Simulation summary

| crystal | space group | theory | magnetic moment [μ_B/atom] |
|---|---|---|---|
| SrLiSb | F-43m, #216 | LDA | 0.00 |
| AgNa2Sb | Cmcm, #63 | r2SCAN | 0.00 |
| Ru7Ca4Sb6 | Im-3m, #229 | r2SCAN | 0.00 |
| WTeO6 | P312, #149 | r2SCAN | 0.00 |
| RbLu2F7 | Cccm | r2SCAN | 0.00 |
| Al3Pt3RhSi | R3, #146 | r2SCAN | 0.00 |
| Ta2Na2O5F2 | I41md, #109 | r2SCAN | 0.00 |
| MoSeS (molybdenum sulfide selenide) | P-3m1, #164 | r²SCAN+rVV10 | 0.00 |
| TiBa2OF6 | Cc, #9 | r2SCAN | 0.00 |
| Tl3(HSeO3)(SeO4)·2H2O | P1, #1 | r²SCAN+rVV10 | 0.00 |
| Cs2BrCl5 | R-3m, #166 | HSE06 | 0.00 |
| Ga4GeS4 | Cc | r²SCAN+rVV10 | 0.00 |
| WTaSc2C4 | R-3m, #166 | r2SCAN | 0.00 |
| MgZnNBr | Pmma | r2SCAN | 0.00 |
| AlZnTi | Cmmm, #65 | r2SCAN | 0.00 |
| BiNiNbO5 | Pm | r²SCAN+rVV10 | 0.00 |